First-principles data

1. LaPtIn (P-62m): r²SCAN formation energy -1.10 eV/atom